Calculated properties

ZnGeTe2 (P3m1) by HSE06 => theoretical least direct gap 1.92 eV
monoclinic B4ON3F (Cm) by HSE06 => theoretical least direct gap 6.31 eV
monoclinic In2Se3 (indium(III) selenide) (P21) by HSE06 => theoretical least direct gap 1.63 eV; vs measured: In2Se3 (phase not stated): smallest direct gap = 1.42 eV (direct)
monoclinic GeSbSe (C2/m) by HSE06 => theoretical least direct gap 1.13 eV, theoretical band gap with spin-orbit coupling 0.53 eV
tetragonal RbBa2GeO4F (I4/mcm) by HSE06 => theoretical least direct gap 5.97 eV
ilmenite-type CuVO3 (R-3) by r2SCAN+U => theoretical least direct gap 0.76 eV
Ba2AlNbO6 (Fm-3m) by r2SCAN => theoretical least direct gap 3.48 eV
beta-cristobalite-type germanium dioxide (I-42d) by HSE06 => theoretical least direct gap 6.00 eV, density 3.50 g/cm³, energy above competing phases 10 meV/atom; vs measured: GeO2 (rutile, P42/mnm): band gap = 4.68 eV, density = 6.28 g/cm³ (298 K)
Ac2Si2O7 (P21/c) by HSE06 => theoretical least direct gap 6.53 eV, theoretical band gap with spin-orbit coupling 6.36 eV
corundum-type Mg4Ta2O9 by HSE06 => theoretical least direct gap 5.98 eV
orthorhombic MgZnGe2As4 (P2221) by HSE06 => theoretical least direct gap 1.24 eV
orthorhombic Ge3SiO8 (Immm) by HSE06 => theoretical least direct gap 4.47 eV, theoretical band gap with spin-orbit coupling 4.47 eV
RbK2InAs2 (Cmce) by HSE06 => theoretical least direct gap 1.12 eV
tetragonal calcium cerium phosphide (CaCeP2) (I41/amd) by HSE06 => theoretical least direct gap 1.02 eV
tetragonal copper beryllium telluride (Cu2Be3Te4) (P-4m2) by HSE06 => theoretical least direct gap 1.94 eV
orthorhombic gallium phosphide (GaP2) (Cmc21) by HSE06 => theoretical least direct gap 1.25 eV